DFT results

revPBE predicts that orthorhombic MnCoPtNi (Imma) (remark: doubtful: it includes the strain energy of another functional's geometry) has an energy of mixing from Co2PtNi and Mn2PtNi in the Cmmm structure of 6.682 meV/atom.